Computed values

Formula & Symmetry & System & Theory & Remark & Result \\
\hline
the reaction CHNC(CH3)NC* → CNC(CH3)NC* + H* on Ru(10-15) & - & - & optB88-vdW//rev-vdW-DF2 & the same calculation in rev-vdW-DF2 missed its lab check & intrinsic activation energy of the surface step, from the adsorbed reactant 0.47 eV \\
Si(100)-(2×1) with 0.5 ML OH and 0.5 ML H (one of each on every dimer, OH all on one side of the row) & - & band of the rock of CH3 bonded to Si (mixed with the antisymmetric Si-C stretch of CH3 bonded to Si; the 2nd highest in wavenumber of 3 such; 2 modes per cell) at the reacting site after the step O-H* + SiMe3(NMe2) → O-SiMe3* + HNMe2, cell area 1.2 nm² & DFT (PBEsol) & not checked against measurements; the product may have lower forms; rough, from few k-points & IR intensity per cell summed over both in-plane directions 58 km/mol \\
amorphous oxide with a metal composition of In:Ga:Zn = 2:3:1 & - & O atom (bonded to 1 In and 2 Ga at 1.83 to 2.09 Å), defect-free quenched configuration #1 & HSE06 on r2SCAN geometries & such values missed their lab check; a learned potential made the glass & ¹⁷O quadrupole coupling C_Q (eQV_zz/h) 4.71 MHz \\
amorphous oxide with a metal composition of In:Ga:Zn = 10:1:1 & - & In atom (bonded to 4 O; to 5 O without the defect; 2.66 Å from the defect) at an O vacancy holding one H (charge -1; as H on metal; the missing O was bonded to 2 In and 1 Ga; nearest metals Ga at 2.0 Å, In at 2.7 Å, In at 3.0 Å, In at 3.1 Å and In at 3.4 Å) & r2SCAN meta-GGA & such values missed their lab check, which had only other elements; a learned potential made the glass; it may ionize in a larger cell; metals trap two of the electrons, and in HSE06 such forms are almost never as stable as charge +1; includes a lasting rearrangement of the glass; the sign means little, as η is near 1 & ¹¹⁵In quadrupole coupling C_Q (eQV_zz/h) -206 MHz; quadrupolar asymmetry 0.94 \\
free-standing (010) slab of antipolar orthorhombic (Pbca) ZrO2 with 6 cation layers & - & hkl in the 10.1 × 5.3 × 5.1 Å cell setting, 2 H2O/51 Å² adsorbed on each face & one-shot HSE06 on r2SCAN+rVV10 orbitals and geometries & not checked against measurements; sensitive to the arrangement of H; the k-mesh can miss a band edge & χ (bulk CBM, two-surface average) 2.40 eV \\
Ta2N & P-31m & Ru on Ta's site & optB86b-vdW on r2SCAN geometries & not checked against measurements & defect formation energy of dissolved Ru, chemical potentials fixed by bulk Ru and bulk Ta 2.15 eV \\
single hydrogen atom at an oxygen vacancy site in amorphous In-Ga-Zn oxide, cation ratio In:Ga:Zn = 1:4:1 & - & averaged over 3 sites with Ga2Zn1 surroundings & HSE06 hybrid DFT & a learned potential made the glass; not checked against measurements; the RPA puts such levels lower in energy; some of its traps are shallow in r2SCAN, and may ionise in a larger cell & charge-state transition level (−/+) under the CBM -0.40 eV \\
the reactant complex of the gas-phase ligand exchange WOF4 + AlCl3 → WOClF3 + AlCl2F & - & singlet & ωB97M-V//ωB97X-D3(BJ) & not checked against measurements & 298 K enthalpy referenced to the isolated reactants -71.9 kJ mol⁻¹ \\